DFT results

formula & space group & case & functional & remark & result \\
\hline
(001)-oriented MnS2 surface & #205 & film 8.2 angstroms in thickness & DFT (PBEsol) & doubtful & net magnetic moment 0.55 μB/atom \\
VMoCo2Si2 & Pmn21 & (100) surface, 7.1 Å film & DFT-LDA & - & work function 4.97 eV \\
NbNiSi & #216 & - & DFT (PBE) & doubtful & density of states within about 0.4 eV of the Fermi level 0.854 states/eV per atom \\
ilmenite NaSbO3 & R-3 & (11-20) surface, 10.7 Å film & optB88-vdW & - & electron affinity 5.19 eV \\
TiSnS4 & P-3m1 & N substituting for S (next to 3 Ti), under -0.8% of biaxial strain in the (0001) plane, 1 in 16 & PBE+D3(BJ) & doubtful & net spin moment of the cell 0.287 μB; largest spin moment on one atom 0.081 μB \\
TaWS2Se2 & P3m1 & neutral Ta-on-W antisite, 24-atom cell & PBE+D3(BJ) & - & mean outward shift of the defect site's first shell of neighbours 0.025 Å; largest shift of a host atom 0.036 Å \\
WMoB4 & P-6m2 & V substituting for W, 16.7% V & DFT (PBE) & - & lattice constant a 3.010 Å; lattice constant c 13.96 Å; mean distance from the doped site to its 10 nearest neighbours 2.310 Å; change in volume per atom -0.809 % \\
GaAl4As5 & #44 & - & DFT (PBEsol) & doubtful & mean electron effective mass 0.32 m_e \\
Cs2Ni3Se4 & Fmmm & (110) surface, 10.8 Å film & PBEsol+U & doubtful: it includes the strain energy of another functional's geometry & surface energy 0.77 J/m2 \\
4Ha-NbSe2 & - & 2D slab, 2-layer & DFT-LDA & - & density of states within about 0.2 eV of the Fermi level 0.908 states/eV per atom \\
SnGe3 & #156 & - & BLYP & - & theoretical gap between filled and empty levels 0.000 eV \\
Al5GaP3As3 & #8 & - & GFN1-xTB (tight binding) & - & bulk modulus 68 GPa \\
Li4Cd2SiGeO8 & #5 & - & DFT-LDA & doubtful: it includes the strain energy of another functional's geometry & energy of mixing from Li2CdGeO4 and Li2CdSiO4 in the C2221 structure 0.777 meV/atom \\
(10-10)-oriented MgZnSe2 surface & #186 & film 3.6 angstroms in thickness & MACE-MPA-0 (machine-learned potential) & - & surface energy 0.27 J/m2 \\
Cd2ZnS3 & C2 & (100) surface, 12.0 Å film & DFT (PBEsol) & - & theoretical smallest direct gap 1.680 eV \\
Mg5Au & #155 & - & DFT (PBE) & doubtful & density of states within about 0.4 eV of the Fermi level 0.333 states/eV per atom \\
HfSnSi2O8 & #119 & Ti-for-Sn substitution (Ti_{Sn}), 1 out of 4 & DFT (PBE) & - & lattice constant a 6.582 Å; lattice constant c 6.033 Å; mean distance from the doped site to its 8 nearest neighbours 2.146 Å; change in volume per atom -1.169 % \\
Cd3In & #166 & - & MACE-MPA-0 (machine-learned potential) & doubtful: it relaxed to a cell whose proportions differ from the given one's by over 8% & lowest optical phonon at the zone centre (negative if imaginary) 25.18 cm⁻¹ \\
sulphotsumoite (Bi3Te2S) & - & I-for-S substitution (I_{S}), 1 out of 6 & PBE+D3(BJ) & - & lattice constant a 4.370 Å; lattice constant c 23.25 Å; mean distance from the doped site to its 3 nearest neighbours 3.213 Å; change in volume per atom 3.033 % \\
In2Al2Ga4As5N3 & Pm & - & PET-MAD-S 1.6 (machine-learned potential) & - & shear modulus (Hill average) 46.04 GPa; Young's modulus (Hill average) 117.4 GPa; highest zone-centre vibration of the computed cell 688.6 cm⁻¹; energy of mixing from In2Ga6As5N3 and In2Al6As5N3 in the Pm structure 19.78 meV/atom; Poisson's ratio (Hill average) 0.275; Vickers hardness (empirical estimate) 6.952 GPa \\
CoPtSi4 & R-3m & (11-20) surface, 3.9 Å film & MACE-MPA-0 (machine-learned potential) & - & surface energy 1.35 J/m2 \\
(110)-oriented Fe3Al surface & #225 & film 6.0 angstroms in thickness & DFT-LDA & doubtful: it includes the strain energy of another functional's geometry & surface energy 2.90 J/m2 \\
In3Ga2Al3P3N5 & #8 & - & HSEsol & - & theoretical band gap 0.00 eV \\
Sn3Si & P-4m2 & - & MACE-MPA-0 (machine-learned potential) & - & shear modulus (Hill average) 14.00 GPa; Young's modulus (Hill average) 38.32 GPa; energy of mixing from Si and Sn in the Fd-3m structure 115.2 meV/atom; Poisson's ratio (Hill average) 0.368; longitudinal speed of sound in a polycrystal 3.617 km/s; transverse speed of sound in a polycrystal 1.652 km/s \\
Li3PSeS3 & #8 & Br-for-Se substitution (Br_{Se}), 1 out of 8 & PET-OMat-S+D3(BJ) (machine-learned potential) & - & substitution energy -0.42 eV \\
Ra & - & (110) film, about 11 Å thick & DFT (PBEsol) & - & density of states within about 0.2 eV of the Fermi level 0.975 states/eV per atom \\
Sr4AlTaO8 & C2/m & - & DFT (PBEsol) & - & theoretical widest gap near the Fermi level 3.009 eV; theoretical gap between filled and empty levels 3.009 eV \\
MoAsF & #160 & 2D slab, 3-layer & DFT (PBE) & - & theoretical band gap 0.34 eV \\
(11-20)-oriented Sc2GaAlN4 surface & #156 & film 8.3 angstroms in thickness & DFT (PBE) & - & theoretical smallest direct gap 2.212 eV \\
(111)-oriented CdH2 surface & #225 & film 11.7 angstroms in thickness & DFT (PBEsol) & doubtful: it includes the strain energy of another functional's geometry & surface energy -0.30 J/m2 \\
GaAl2As3 & P3m1 & neutral Al vacancy (site 2 of 2), 24-atom cell, from the pure elements & DFT (PBE) & doubtful: it includes the strain energy of another functional's geometry & formation energy 3.44 eV \\
PbBr2 & #186 & 2D slab, number of layers: 1 & rev-vdW-DF2 & - & electron affinity 4.40 eV \\